DFT results

an isolated pair of neutral Cr and Ni atoms, lowest electronic state found, spin-unrestricted; scalar-relativistic LDA (remark: unlike r2SCAN's); net number of unpaired electrons at 0.9 Å: 2
fluorine–niobium neutral-atom pair in isolation, different orbitals for different spins, lowest state found; scalar-relativistic ωB97M-V (remark: unlike r2SCAN's); net number of unpaired electrons at 0.7 Å: 0.00; net number of unpaired electrons at 1.1 Å: 2; net number of unpaired electrons at 1.2 Å: 2; net number of unpaired electrons at 1.5 Å: 2; net number of unpaired electrons at 1.6 Å: 2
rhodium–antimony neutral-atom pair in isolation, different orbitals for different spins, lowest state found; scalar-relativistic Hartree-Fock (remark: unlike r2SCAN's); net number of unpaired electrons at 2 Å: 4; net number of unpaired electrons at 2.2 Å: 4
vanadium–tungsten neutral-atom pair in isolation, different orbitals for different spins, lowest state found; scalar-relativistic r2SCAN; net number of unpaired electrons at 0.3 Å: 3; net number of unpaired electrons at 0.35 Å: 3; net number of unpaired electrons at 0.4 Å: 1; net number of unpaired electrons at 0.45 Å: 1; net number of unpaired electrons at 0.5 Å: 1; net number of unpaired electrons at 0.6 Å: 1